At the G0W0@ωB97X-D3(BJ)//ωB97X-D3(BJ) level, gaseous AsCl2(NHtBu) (name: (tert-butylamino)dichloroarsine) shows a vertical ionization energy from occupied level 7 (counted from the HOMO, degenerate levels as one) of 12.6 eV, a vertical ionization energy from occupied level 8 (counted from the HOMO, degenerate levels as one) of 12.9 eV, a vertical ionization energy from occupied level 9 (counted from the HOMO, degenerate levels as one) of 13.5 eV, a vertical ionization energy from occupied level 10 (counted from the HOMO, degenerate levels as one) of 13.9 eV, a vertical ionization energy from occupied level 11 (counted from the HOMO, degenerate levels as one) of 13.9 eV and a vertical ionization energy from occupied level 12 (counted from the HOMO, degenerate levels as one) of 14.3 eV.
At the G0W0@ωB97X-D3(BJ)//ωB97X-D3(BJ) level, gaseous GeCl2(OH2) (name: aquadichlorogermanium) shows a vertical ionization energy from occupied level 1 (counted from the HOMO, degenerate levels as one) of 10.0 eV, a vertical ionization energy from occupied level 2 (counted from the HOMO, degenerate levels as one) of 11.1 eV, a vertical ionization energy from occupied level 3 (counted from the HOMO, degenerate levels as one) of 11.6 eV, a vertical ionization energy from occupied level 4 (counted from the HOMO, degenerate levels as one) of 11.8 eV, a vertical ionization energy from occupied level 5 (counted from the HOMO, degenerate levels as one) of 12.3 eV and a vertical ionization energy from occupied level 6 (counted from the HOMO, degenerate levels as one) of 13.0 eV.
At the HSE06+D3(BJ) level, W on Hf's site near the interface of amorphous HfO2 on monolayer WS2 (2.2 Å into the amorphous HfO2 from interface 1, at a site bonded to 7 O) (remark: one site in one model; one charge is only metastable; the defect moves or rebonds away from this site; not converged with the cell's size; its depth differs with its charge; this method missed its lab check) shows a (+1/-1) charge transition level above the a-HfO2 VBM of 3.44 eV and a (+1/-1) charge transition level below the CBM of amorphous HfO2 of 2.12 eV.
According to HSE06 on r2SCAN geometries, a Ga atom (bonded to 5 O; 2.72 Å from the defect) at interstitial H (charge +1; as a hydroxyl; nearest metals Ga at 2.2 Å, Zn at 2.4 Å, Ga at 2.7 Å, In at 2.8 Å and In at 2.9 Å) in a-In–Ga–Zn–O with cation ratio In:Ga:Zn = 1:4:1 (remark: such values missed their lab check; a learned potential made the glass) has a ⁷¹Ga quadrupole coupling C_Q (eQV_zz/h) of 16.5 MHz.
According to r2SCAN with half a core hole, an O atom (neighbours In at 2.01 Å (which has 5 O), In at 2.08 Å (6 O); 3.85 Å from the defect) at an O vacancy (charge +2; the missing O was bonded to 2 In and 1 Ga; nearest metals Ga at 1.3 Å, In at 2.4 Å, In at 2.5 Å, Zn at 2.9 Å and In at 3.3 Å) in amorphous In-Ga-Zn oxide (In:Ga:Zn = 10:1:1) (remark: such values missed their lab check; a learned potential made the glass; includes a lasting rearrangement of the glass) has a chemical shift of the O K absorption edge onset vs. the same atom with the defect absent of -0.99 eV and a change in oxygen K-edge X-ray absorption centroid energy from that of the same atom without the defect of -0.34 eV.
At the HSE level, a Mn–Sn defect pair (Mn_Ga–Sn_Ga) in GaN (gallium mononitride) (charge +1, spin 2, about C1 symmetry, nucleus: Ga with 4 N at 1.94 to 1.95 Å, 3.11 Å from the atom with the most spin) (remark: the isotropic part lacks core polarization) shows a ⁶⁹Ga A-tensor eigenvalue of least magnitude of 12.9 MHz, an intermediate-magnitude principal value of the ⁶⁹Ga hyperfine tensor of 13.9 MHz and a principal value of A(⁶⁹Ga) with the greatest magnitude of 16.3 MHz.
At the GGA-PBEsol level, the band of the Si-O stretch of OH bonded to Si (mixed with the motion of the slab's own bonds; the lower in wavenumber of 2 such; 3 modes per cell) on OH-terminated amorphous SiO2 (4.1 OH nm⁻²) (simulation cell of 1.5 nm²) (remark: not checked against measurements; one small patch, and a learned potential made the glass; rough, from few k-points) shows an infrared intensity per cell, sum of the two in-plane polarizations of 690 km/mol.
At the binary-encounter-Bethe (BEB) theory on G0W0 levels//ωB97X-D3(BJ) level, gaseous ZrPh(OMe)3 (name: trimethoxo(phenyl)zirconium) (remark: not checked against measurements) shows a σ_max (total electron-impact ionization) of 34.5 Å² and an energy of the electron-impact ionisation cross-section maximum of 75 eV.